Calculations on the monoclinic Ba2Ta6O21Te2(001) surface in C2/m, no. 12 (half a plane of O termination above Ba) with r2SCAN meta-GGA yield a surface energy of 0.87 J/m². With HSE06 hybrid DFT, we obtain for S_Ge-Si_Ge in germanium a transition level above valence band (+2/+1) of 0.23 eV, a transition level below conduction band (+2/+1) of 0.52 eV, a transition level above valence band (+1/0) of 0.42 eV and a transition level below conduction band (+1/0) of 0.33 eV. Calculations on a neutral Sr vacancy in Sr4IrO6 in R-3c (site 6a at 0 0 0.25, Sr-rich) with r2SCAN meta-GGA yield a unrelaxed formation energy of 5.80 eV and a change of net moment of 2 μB. Calculations on the rhombohedral Cu3AgO2(02-21) surface in R-3m, no. 166 (O termination above AgCu3, from the bulk band edges) with HSE06 hybrid DFT yield an electron affinity of 3.77 eV. Calculations on Li_Mg in monoclinic CdMg2Se3 in Cc, no. 9 (site 4a at 0 0.08 0) with r²SCAN+rVV10 with HSE06 band edges yield a transition level above valence band (0/-1) of 0.76 eV and a transition level below conduction band (0/-1) of 2.13 eV. Calculations on the (103) surface of CeMn2Si2 in I4/mmm (ending in Mn over Si) with r2SCAN meta-GGA yield a surface energy of 1.24 J/m². With HSE06 hybrid DFT, we obtain for a vacancy of Sc next to interstitial H in cubic Sc2O3 in Ia-3 a transition level above valence band (0/-2) of 1.50 eV, a transition level below conduction band (0/-2) of 4.20 eV, a transition level above valence band (-2/-4) of 5.16 eV and a transition level below conduction band (-2/-4) of 0.53 eV. Calculations on the tetragonal GaIn2Sc3(100) surface in P4/mmm, no. 123 (In2Ga termination above 3 Sc) with r2SCAN meta-GGA yield a work function of 4.27 eV. Calculations on AlPoI in P21/c with r²SCAN+rVV10 yield a layer thickness between outermost nuclei of 5.08 Å, a layer spacing in the crystal of 7.33 Å and a shortest contact between layers of 4.13 Å. With HSE06 hybrid DFT, we obtain for V_Se in triclinic Rb4Th2P6Se18 in P-1, no. 2 (site 2i at 0.27 0.03 0.98) (remark: From another starting structure this defect rearranged the whole cell, so a lower form exists, its energies are upper limits, and its levels may be wrong) a transition level above valence band (+1/0) of 0.16 eV and a transition level below conduction band (+1/0) of 2.17 eV. With r2SCAN meta-GGA, we obtain for paired Co-on-Ge and Ge-on-Co antisites in orthorhombic Co2Y3Ge3 in Cmcm, no. 63 (charge: 0) an energy to exchange two nearby atoms of 1.63 eV. With r²SCAN with HSE06 band edges, we obtain for Li on Ca's site in Ca4LaO(BO3)3 in Cm (site 4b at 0.13 0.32 0.34) (remark: further charges may be stable) a transition level above valence band (0/-1) of 1.39 eV and a transition level below conduction band (0/-1) of 4.67 eV. With r²SCAN with HSE06 band edges, we obtain for Fe_Mg in orthorhombic barium magnesium tetrafluoride in Cmc21, no. 36 (remark: further charges may be stable) an emission width at 300 K (hole capture at charge 0) of 0.83 eV. With r2SCAN meta-GGA, we obtain for the (100) surface of FeCoSn4 in I422 (ending in 2 Sn over FeCo) a work function of 4.36 eV. With r2SCAN meta-GGA, we obtain for the orthorhombic SmAsS(100) surface in Pnma, no. 62 (S termination above Sm) a surface energy of 0.56 J/m². Calculations on the melilite-type Be2Y2GeO7(101) surface (Y termination above O, from the bulk band edges) with r2SCAN meta-GGA yield an electron affinity of 1.39 eV. Calculations on the tetragonal TiSr3O5(112) surface in I4/mcm, no. 140 (half a plane of Sr4O2 termination above 2 O, from the bulk band edges) with HSE06 hybrid DFT yield an ionization potential of 3.59 eV. With r2SCAN meta-GGA, we obtain for the orthorhombic RhVAs(001) surface in Pnma, no. 62 (V termination above As) a surface energy of 1.80 J/m². Calculations on O_i in celestine (strontium sulphate) in Pnma, no. 62 with r²SCAN with HSE06 band edges yield a zero phonon line (electron capture at charge 0) of 4.37 eV and a relaxation energy (electron capture at charge 0) of 4.39 eV. With r²SCAN with HSE06 band edges, we obtain for H_i in monoclinic lanthanum diarsenide in Cc, no. 9 a transition level above valence band (+1/-1) of 0.86 eV and a transition level below conduction band (+1/-1) of 0.19 eV. Calculations on the monoclinic zirconium titanate(11-1) surface in P2/c, no. 13 (2 O termination above O, from the bulk band edges) with HSE06 hybrid DFT yield an ionization potential of 8.45 eV. With PBE0, we obtain for Al_Si-O_N in sinoite (disilicon dinitride oxide) (remark: the host may rearrange around Al_Si–O_N(-2)) a binding energy (positive if they attract) (Al_Si(-1) + O_N(-1) → Al_Si–O_N(-2)) of -0.32 eV. With r²SCAN with HSE06 band edges, we obtain for Mg on Al's site in Mg3Al14O24 in Cm (site 4b at 0.0 0.25 0.38, in the growth that favours it most) (remark: further charges may be stable) a formation energy with Fermi level in mid gap of -0.38 eV. Calculations on the (010) surface of ScNiAl2 in Cmcm (ending in Sc over 2 Al) with r2SCAN meta-GGA yield a surface energy of 1.64 J/m².